According to r2SCAN+rVV10, magnesium telluride (space group R-3m) has an average on-site force constant of Mg of 79 N/m and an average on-site force constant of Te of 88 N/m.